Calculated properties

At the r²SCAN level, Ga on Zr's site next to Ga on Zr's site in monoclinic ZrO2 [P21/c] (charge -2) (remark: such values missed their lab check) shows an O 1s BE shift vs. defect-free bulk in the initial-state approximation (single atom 2.9 Å from the defect centre, higher-valued of 2 environments at this distance) of -0.42 eV, an initial-state O 1s core-level binding energy shift relative to the pristine crystal for an atom 3.1 Å from the defect center of -0.39 eV, an initial-state O 1s core-level binding energy shift relative to the pristine crystal for an atom 3.3 Å from the defect center of -0.97 eV, an initial-state O 1s core-level binding energy shift relative to the pristine crystal for an atom 3.8 Å from the defect center of -0.52 eV, an oxygen 1s initial-state core-level shift (CLS) in binding energy with respect to the pristine crystal, for the one atom with the lower value among 2 inequivalent types 3.9 Å from the center of the defect of -0.42 eV and an O 1s BE shift vs. defect-free bulk in the initial-state approximation (single atom 3.9 Å from the defect centre, higher-valued of 2 environments at this distance) of -0.33 eV.
At the r²SCAN level, the H-Na pair (H_i–Na_Sn) in tetragonal SnO (charge state 0) (remark: such values missed their lab check) shows an initial-state O 1s core-level binding energy shift relative to the pristine crystal for an atom 1.3 Å from the defect center of 0.45 eV, an initial-state O 1s core-level binding energy shift relative to the pristine crystal for an atom 2.3 Å from the defect center of -0.45 eV, an initial-state O 1s core-level binding energy shift relative to the pristine crystal for an atom 2.9 Å from the defect center of -0.32 eV, an initial-state O 1s core-level binding energy shift relative to the pristine crystal for an atom 3.2 Å from the defect center of -0.48 eV, an initial-state O 1s core-level binding energy shift relative to the pristine crystal for an atom 3.7 Å from the defect center of -0.01 eV and an initial-state O 1s core-level binding energy shift relative to the pristine crystal for an atom 3.8 Å from the defect center of -0.19 eV.
At the r²SCAN level, F on O's site next to In on Hf's site in monoclinic HfO2 [P21/c] (charge -2, on the O site with 3 Hf at 2.04 to 2.14 Å) (remark: such values missed their lab check) shows an initial-state O 1s core-level binding energy shift relative to the pristine crystal for an atom 3.0 Å from the defect center of -0.28 eV, an initial-state O 1s core-level binding energy shift relative to the pristine crystal for an atom 3.2 Å from the defect center of -0.69 eV, an initial-state O 1s core-level binding energy shift relative to the pristine crystal for an atom 3.6 Å from the defect center of -0.36 eV, an initial-state O 1s core-level binding energy shift relative to the pristine crystal for an atom 3.7 Å from the defect center of -0.42 eV, an initial-state O 1s core-level binding energy shift relative to the pristine crystal for an atom 4.0 Å from the defect center of -1.05 eV and an oxygen 1s initial-state core-level shift (CLS) in binding energy with respect to the pristine crystal, for the one atom with the lower value among 2 inequivalent types 4.1 Å from the center of the defect of -0.85 eV.
According to r²SCAN, the Na-Mg pair (Na_i–Mg_Si) in α-quartz SiO2 (charge state -1) (remark: such values missed their lab check) has an initial-state O 1s core-level binding energy shift relative to the pristine crystal for an atom 3.0 Å from the defect center of -0.64 eV, an initial-state Si 2p core-level binding energy shift relative to the pristine crystal for an atom 3.0 Å from the defect center of -1.74 eV, an initial-state O 1s core-level binding energy shift relative to the pristine crystal for an atom 3.1 Å from the defect center of -3.09 eV, an initial-state O 1s core-level binding energy shift relative to the pristine crystal for an atom 3.5 Å from the defect center of -0.13 eV, an initial-state O 1s core-level binding energy shift relative to the pristine crystal for an atom 3.7 Å from the defect center of -0.18 eV and an initial-state Si 2p core-level binding energy shift relative to the pristine crystal for an atom 3.7 Å from the defect center of -0.41 eV.
At the r²SCAN level, the vacancy-Hf pair (VLa–HfAl) in rhombohedral LaAlO3 [No. 167] (charge state -2) (remark: such values missed their lab check) shows an initial-state O 1s core-level binding energy shift relative to the pristine crystal for an atom 1.7 Å from the defect center of -0.13 eV, an initial-state O 1s core-level binding energy shift relative to the pristine crystal for an atom 1.8 Å from the defect center of -0.01 eV, an initial-state O 1s core-level binding energy shift relative to the pristine crystal for an atom 2.0 Å from the defect center of 0.12 eV, an initial-state O 1s core-level binding energy shift relative to the pristine crystal for an atom 3.1 Å from the defect center of -0.59 eV, a mean O 1s BE shift vs. defect-free bulk in the initial-state approximation (2 atoms 3.2 Å from the defect centre, lower-valued of 2 groups at this distance) of -0.42 eV and an O 1s BE shift vs. defect-free bulk in the initial-state approximation (single atom 3.2 Å from the defect centre, higher-valued of 2 environments at this distance) of 0.04 eV.
At the r²SCAN level, a Zr substitutional on Sc (ZrSc) in cubic Sc2O3 [No. 206] (net charge -1, at the Sc lattice position having 6 O atoms 2.08 to 2.16 Å away) (remark: such values missed their lab check) shows an initial-state O 1s core-level binding energy shift relative to the pristine crystal for an atom 4.1 Å from the defect center of -0.37 eV, an initial-state O 1s core-level binding energy shift relative to the pristine crystal for an atom 4.6 Å from the defect center of -0.28 eV and an initial-state O 1s core-level binding energy shift relative to the pristine crystal for an atom 5.1 Å from the defect center of -0.39 eV.
At the r²SCAN level, the Ta-Si pair (TaHf–SiHf) in ordered Hf0.5Zr0.5O2 [No. 7] (polar orthorhombic phase, alternating Hf/Zr (001) layers, charge state -1) (remark: such values missed their lab check) shows an initial-state O 1s core-level binding energy shift relative to the pristine crystal for an atom 4.8 Å from the defect center of -0.14 eV and an initial-state O 1s core-level binding energy shift relative to the pristine crystal for an atom 5.9 Å from the defect center of -0.32 eV.
According to r²SCAN, the La-Ga pair (LaAl–GaAl) in alpha-Al2O3 (charge state 0) (remark: such values missed their lab check) has an oxygen 1s initial-state core-level shift (CLS) in binding energy with respect to the pristine crystal, for the one atom with the lower value among 2 inequivalent types 3.0 Å from the center of the defect of -0.40 eV, an O 1s BE shift vs. defect-free bulk in the initial-state approximation (single atom 3.0 Å from the defect centre, higher-valued of 2 environments at this distance) of 0.20 eV, an initial-state O 1s core-level binding energy shift relative to the pristine crystal for an atom 3.4 Å from the defect center of -0.11 eV, an initial-state O 1s core-level binding energy shift relative to the pristine crystal for an atom 3.7 Å from the defect center of 0.32 eV, an initial-state O 1s core-level binding energy shift relative to the pristine crystal for an atom 3.8 Å from the defect center of -0.39 eV and an oxygen 1s initial-state core-level shift (CLS) in binding energy with respect to the pristine crystal, for the one atom with the lower value among 2 inequivalent types 3.9 Å from the center of the defect of -0.32 eV.
At the r²SCAN level, the Hf-Ga pair (HfIn–GaIn) in c-In2O3 (net charge +1, on 6-fold In (In–O distance 2.18 Å) and 6-fold In (In–O distances 2.13 to 2.23 Å) sites) (remark: such values missed their lab check) shows an initial-state O 1s core-level binding energy shift relative to the pristine crystal for an atom 3.0 Å from the defect center of 0.38 eV, an initial-state O 1s core-level binding energy shift relative to the pristine crystal for an atom 3.1 Å from the defect center of 0.28 eV, an initial-state O 1s core-level binding energy shift relative to the pristine crystal for an atom 3.6 Å from the defect center of 0.40 eV, an oxygen 1s initial-state core-level shift (CLS) in binding energy with respect to the pristine crystal, for the one atom with the lower value among 2 inequivalent types 3.7 Å from the center of the defect of 0.39 eV, an O 1s BE shift vs. defect-free bulk in the initial-state approximation (single atom 3.7 Å from the defect centre, higher-valued of 2 environments at this distance) of 0.46 eV and an oxygen 1s initial-state core-level shift (CLS) in binding energy with respect to the pristine crystal, for the one atom with the lower value among 2 inequivalent types 3.9 Å from the center of the defect of 0.21 eV.
At the r²SCAN level, Tc on Ti's site in rutile TiO2 [P42/mnm] (charge +3) (remark: such values missed their lab check) shows an initial-state O 1s core-level binding energy shift relative to the pristine crystal for an atom 3.6 Å from the defect center of -0.01 eV and a mean initial-state O 1s binding energy shift of 3 atoms at 4.6 Å from the defect centre, relative to the pristine crystal of 0.20 eV.